First-principles data

BaAl₂TiO₆ [Imm2]
functional: LDA
remark: doubtful: it includes the strain energy of another functional's geometry
heat of formation: -3.24 eV/atom

Eu₃TlAs₃ [Pnma]
functional: PBE+U
heat of formation: -0.88 eV/atom